First-principles data

Crystal, Space group, System, Method, Remark, Result
CC(O)CO* dissociation to CC(C)O* + O* at the (111) surface of molybdenum, -, -, harmonic transition-state theory on rev-vdW-DF2, this method missed its lab check on barriers, log₁₀ of the forward rate constant kf (s⁻¹) at 200 °C 4.9; log₁₀ of the forward rate constant kf (s⁻¹) at 300 °C 6.3; log₁₀ of the forward rate constant kf (s⁻¹) at 400 °C 7.4; log10 of the reverse reaction rate per site in s⁻¹ at unit coverages and 300 °C -1.9
diamond-cubic Ge, Fd-3m, "Si on Ge's site, neutral", HSE06 (partly with r²SCAN force constants) + T-matrix, not checked against measurements, resonance frequency for phonon scattering 3.7 THz
the reaction PF3* → PF2* + F* on Si-terminated CoSi2(111), -, -, rev-vdW-DF2, -, "dTS(F-P), breaking bond 1.92 Å; magnitude of the TS imaginary frequency with the slab atoms held fixed 256 1/cm; net Bader charge on the adsorbate in the activated complex -0.55 e; change in forward activation energy on including zero-point energy -0.04 eV"
MgCl2 (bulk), R-3m, etch reaction MgCl2(s) + NMe3(g) → MgCl2(NMe3)(g), RPBE//r²SCAN+rVV10, only r2SCAN+rVV10 has a lab check's verdict, overall ΔE per removed atom 0.55 eV
Pca2₁ ZrO2 with 6.25% Ti on the cation sites, -, "uniform switching through the tetragonal structure, (001) film, ε_biax = -2%, one quasirandom Zr30Ti2O64 cell", r²SCAN+rVV10, -, V‡ per cation site 32.78 Å3; theoretical band gap (at the transition state) 3.6 eV
V_O near the a-Al2O3/a-InGa3Zn2O8 interface, -, "d = 0.7 Å from interface 1 into a-Al2O3, local coordination 3 × Al, EF = EV (a-InGa3Zn2O8), μ ref. O2 molecule", r2SCAN, one site in one model; not checked against measurements, formation energy of the +1 charge state 4.17 eV; formation energy of the 0 charge state 6.72 eV
Al segregant at the coincidence interface between Rh(111) and β-Si3N4(0001), -, "substituting for Rh 1.1 Å from the interface plane, one solute atom per 1.56 nm², matched at 25:3 surface cells, rotated by 30°, Si3N4 strained by 2% and 2%", r2SCAN, "not checked against measurements; an idealized interface, with no sites tried inside the Si3N4", segregation energy from substitutional solution in bulk rhodium (negative when the solute is bound) -0.30 eV
otherwise H-covered Si(001)-2×1, -, "band of the O-H stretch of OH bonded to Ge (one mode per cell) at the reacting site after the step H2O(g) → OH* + H* (at the two atoms of one dimer (bare Ge and bare Ge)), 2.4 nm² cell", rev-vdW-DF2, the product may have lower forms, mean bond length ⟨r⟩ of the stretching bonds 0.974 Å
(3-dimethylaminopropyl)dimethylindium adsorbed on bare amorphous InGaZnO4, -, molecularly adsorbed at 0.86 per nm², r²SCAN+rVV10, "partly dissociated, with a bond stretched by over 18%; one small patch, and a learned potential made the glass; at best metastable, as a reacted form is lower in r2SCAN+rVV10", "adsorbate charge state from Bader charge analysis (net charge, electron gain negative) 0.34 e; vacuum-level change caused by the adsorbate -2.02 eV"
indium(III) arsenide, -, "Al on the In site (Al_{In}), neutral point defects, number density 1·10²⁰ cm⁻³", r²SCAN + T-matrix and Boltzmann transport, this method missed its lab check; the host's gap nearly or wholly closes in this functional, mean phonon-defect scattering rate at 0.5 THz (mass perturbation only) 0.035 ns⁻¹; mean phonon-defect scattering rate at 1 THz (mass perturbation only) 0.74 ns⁻¹; mean phonon-defect scattering rate at 1.5 THz (mass perturbation only) 7.6 ns⁻¹; mean phonon-defect scattering rate at 2 THz (mass perturbation only) 38 ns⁻¹
hexagonal Mo2Hf, P6_3/mmc, r2SCAN lattice parameters and atomic positions, r²SCAN + spin-orbit coupling + Boltzmann transport with a constant mean free path, not checked against measurements, "[ρ(B) − ρ(0)]/ρ(0) (orbital, B ⊥ J, mean of three axes, Bλ = 100 T nm) 3.3 %; [ρ(B) − ρ(0)]/ρ(0) (orbital, B ⊥ J, mean of three axes, Bλ = 1000 T nm) 68 %; orbital Δρ/ρ (B ∥ I, three-axis average, Bℓ = 100 T nm) 0.51 %; orbital Δρ/ρ (B ∥ I, three-axis average, Bℓ = 1000 T nm) 6.1 %"
gaseous CoCl(SMe2), -, name: chloro(dimethyl sulfide)cobalt, ωB97M-V//ωB97X-D3(BJ), not checked against measurements, adiabatic ionisation energy 7.32 eV
"adsorbate-free W(110) against model SiOCH (methylated a-SiO2, 2.8 Si-bound CH3 and 1.4 OH per square nanometre)", -, "initial uptake of tricarbonyl(2,3-dimethylbutadiene)ruthenium with no inhibitor, precursor gas at 10 Pa", transition-state theory on r²SCAN+rVV10 (no better than guessing on published processes), "this method missed its lab check on sticking probabilities; first steps on ideal surfaces, not a film's selectivity; one patch of a glass that a learned potential made; the limits are for a further step that takes 1 s or no time; the slab may have a lower form; this approach missed its lab check on selectivity; uptake on SiOCH may be too low; uptake on W(110) may be too high", "log10 uptake-rate ratio, W(110) over SiOCH, at 250 °C (lower bound) 12.0; log10 uptake-rate ratio, W(110) over SiOCH, at 350 °C (lower bound) 11.1; upper estimate of log10 of the uptake rate on W(110) relative to SiOCH at 250 °C 13.6; upper estimate of log10 of the uptake rate on W(110) relative to SiOCH at 350 °C 13.7"
tetragonal copper dialuminide, I4/mcm, "free-standing (100) slab, 0.5 nm thick,, [001] transport at 300 K, 5-atomic-layer slab with two Al-terminated surfaces, each cleaved 1.09 Å above the underlying Al layer", PBEsol on rescaled r²SCAN geometries, not checked against measurements, ballistic electrical conductance per unit transverse length 9.47 G₀/nm; Sharvin conductance per unit area 1.47 ×10¹⁵ S/m²; ballistic conductance per unit area normalised by its bulk value 1.28; electrical conductivity normalized to the bulk value for the same constant relaxation time 1.15
"SiF adsorbate on Mo5Si3(110), Si-terminated", -, -, rev-vdW-DF2, -, sum of net atomic Bader charges over the adsorbate -0.06 e; change in work function due to adsorption of one adsorbate per 1.01 nm² 0.09 eV; wavenumber of the stiffest harmonic adsorbate mode 861 1/cm
"H_i defect in amorphous In-Ga oxide, cation ratio In:Ga = 2:1", -, "charge state -1, H forms a hydroxyl on an O with one Ga (2.15 Å) and two In neighbours (2.33, 2.46 Å), nearest other O 2.09 Å from H", r2SCAN, a learned potential made the glass; this method's wavenumbers just missed their lab check, "ω(O-H), harmonic stretch 3716 1/cm; oxygen–hydrogen bond length 0.966 Å; QTAIM charge of H 0.57 e"
gaseous TaHCl, -, name: chlorohydridotantalum, B2GP-PLYP-D3(BJ)//ωB97X-D3(BJ), not checked against measurements; a ground state's spin is unsure, vertical IP 7.68 eV; adiabatic ionisation energy 7.40 eV; adiabatic electron affinity (EA_a) 1.39 eV; VDE (anion) 1.56 eV
3C-SiC (F-43m) with N on 6.25% of the C sites (3.0×10²¹ cm⁻³), -, "periodic array of neutral dopants, at the undoped r2SCAN lattice, no spin-orbit coupling", TASK on r²SCAN geometries, not checked against measurements, "shift of the valence band maximum on doping, referenced to the host atomic cores -0.157 eV; Bloch spectral weight of the VB edge 95 %; fraction of the valence band edge state on nitrogen 2.1 %; conduction-band shift ΔEc relative to the undoped crystal, aligned at the host cores -0.166 eV; spectral weight PKm(k) of the conduction band edge state 99 %; nitrogen character of the conduction band edge 2.2 %"
interstitial H in amorphous In-Ga-Zn oxide (In:Ga:Zn = 2:1:1), -, "171-atom sample no. 8, Fermi level at the conduction band minimum, against ½H2", HSE06, a learned potential made the glass; not checked against measurements; includes a lasting rearrangement of the glass, formation energy of the charge -1 defect at its most stable site as an OH group with two electrons trapped alongside -0.12 eV
"Ru (0001), bare", -, "reaction HfI4 → HfI4* (between the inhibitors) at a full inhibitor layer of butanal (bound by butanal → C4H7O* + ½ H2; 3.8 per nm²), lateral cell area 1.57 nm², under 10 Pa of gas", transition-state theory on r²SCAN+rVV10, "not checked against measurements; from a constrained structure, not a true saddle; the inhibitors move aside, over an unknown barrier; the top may be a constrained point on the way into the layer; with estimated vibrations", "log10 of the frequency factor for reaction of the adsorbed molecule in s⁻¹ at 250 °C 12.1; log10 of the first-order rate constant for reaction of the adsorbed species, in s⁻¹, at 250 °C 8.7"
crystalline InGaZnO4 (R3m) at a substitutional Ge doping level of 1.4×10²¹/cm³ (Zn-site fraction 11.1%), -, "crystal with separate Ga and Zn layers, neutral dopants in a periodic supercell, undoped r2SCAN lattice parameters, without SOC", TASK on r²SCAN geometries, the same calculation in HSE06 missed its lab check, "ΔEBM (pristine host, rigid-band model, equal electron density) 1.798 eV; electron effective mass from the plasma frequency (undoped host, rigid bands, same n) 0.639 m₀; unscreened ħω_p (undoped host, rigid bands, same electron concentration) 2.43 eV"
a-InGaZnO (In:Ga:Zn = 1:1:2), -, "Zn atom (neighbours O at 1.96, 1.98, 2.03 and 2.43 Å; H at 1.68 Å; nearest metal Ga at 2.72 Å; 1.68 Å from the defect) at interstitial H (charge -1; as H on metal; nearest metals Zn at 1.7 Å, Ga at 1.7 Å, Zn at 2.9 Å, Zn at 3.0 Å and In at 3.3 Å)", r²SCAN ΔSCF, "not checked against measurements; a learned potential made the glass; usually not the lowest form at this charge; includes a lasting rearrangement of the glass; without the cell's charged background, about 0.2 eV higher per unit of positive charge", "EB(Zn 2p) − ⟨EB(Zn 2p, defect-free film)⟩ 0.02 eV"
amorphous TiO2 with 4.1 OH/nm², -, "reaction [C5H5N]H* + HfCl4 → [C5H5N]HfCl3* + HCl at a full inhibitor layer of pyridine (bound by pyridine + H* → C5H6N*; 1.4 per nm²), 1.46 nm² surface unit cell", HSE06-D3(BJ)//r²SCAN+rVV10, not checked against measurements; a lower path may exist; an unconfirmed saddle; one patch of a glass that a learned potential made; the reference layer relaxed to a lower form, TS energy relative to separated reactants -0.05 eV; barrier height measured from the adsorbed state 1.69 eV
hexagonal vanadium disilicide, P6_222, Ge on the vanadium site (Ge_{V}), r²SCAN + defect scattering theory, "not checked against measurements; only the initial slope, as a whole at.% may add far less", "Tr(Δρ0)/(3c) (c → 0) 71.4 μΩ cm per at.%; dilute-limit defect resistivity per at.% for current along a 88.9 μΩ cm per at.%; Δρ0,c per at.% in the dilute limit 36.2 μΩ cm per at.%"